Computed values

A neutral Sr vacancy (site 2 of 2) in Sr3TaTi2O9 (space group P-3m1) (30-atom supercell, referenced to the pure elements) was studied in r2SCAN meta-GGA, where its formation energy equals 3.82 eV.
A neutral Mo vacancy (next to 6 S) in ordered MoVS2.5Te1.5 (space group P3m1) (36-atom supercell, referenced to the pure elements) was studied in HSE06 hybrid DFT (remark: doubtful: it includes the strain energy of another functional's geometry), where its formation energy equals 5.97 eV.
Within r²SCAN+SOC, a neutral Mg-on-Ga antisite defect in MgPt2Ga (space group P6_3/mmc) (32-atom supercell, referenced to the pure elements) (remark: doubtful: it includes the strain energy of another functional's geometry) is found to have a formation energy of 0.17 eV.
A neutral Ni-on-Zr antisite defect in Zr3PdNiCuAl3 (space group P-6) (27-atom supercell, referenced to the pure elements) was studied in HSE06 hybrid DFT (remark: doubtful: it includes the strain energy of another functional's geometry), where its formation energy equals 2.18 eV.